| Crystal | Symmetry | measured | Theory | Energy of formation [eV per atom] |
|---|---|---|---|---|
| neodymium copper germanide (NdCuGe) | P6_3/mmc | - | r²SCAN | -0.72 |
| NaNb3Bi2 intermetallic | P4/mmm | - | r²SCAN | -0.17 |
| Na3SeF | Pm-3m | - | r²SCAN | -1.92 |
| ordered Bi2Te0.5S2.5 | P2/m | - | r²SCAN+rVV10 | -0.34 |
| rock-salt barium selenide | Fm-3m | formation enthalpy -89 kcal/mol (298.15 K) | HSE06 | -2.29 |
| titanium chromium carbide (Ti3CrC4) | I4/mmm | - | r²SCAN | -0.68 |
| Sc4GeSe3 | I4/mmm | - | r²SCAN+rVV10 | -1.69 |
| chalcopyrite MgSiAs2 | I-42d | - | HSE06+D3 | -0.37 |
| stannite CdAg2GeSe4 | - | - | r²SCAN | -0.37 |
| lutetium indium zirconium nitride (Lu27In7ZrN35) | R3 | - | r²SCAN | -1.64 |
| ErNiIn intermetallic | P-62m | - | r²SCAN | -0.57 |
| aluminum rhodium sulfide (Al3RhS6) | R3 | - | rev-vdW-DF2 | -0.98 |
| iron nickel silicide (FeNiSi4) | P4/mmm | - | r²SCAN | -0.29 |
| thallium metavanadate | Pbcm | - | r²SCAN | -2.10 |
| lithium tin telluride (LiSn2Te3) | Immm | - | r²SCAN+rVV10 | -0.48 |
| aluminum vanadium oxide (Al3VO6) | Pc | - | r²SCAN+U | -3.14 |